formula  space group  method  net magnetic moment [μB per atom]
Ti2Rh6B  Fm-3m, No. 225  r²SCAN  0.00
ZrGeTe3  C2/m, No. 12  r2SCAN+rVV10  0.00
Ca4ZrN4  P-1, No. 2  HSE  0.00
Ac3AlS6  Cmc2_1, No. 36  r2SCAN+rVV10  0.00